Formula & Space group & Case & Method & Remark & Highest zone-center phonon [cm-1] \\
\hline
SbN9 & R-3 & external pressure of 6 GPa & rVV10 & without LO-TO splitting & 2133 \\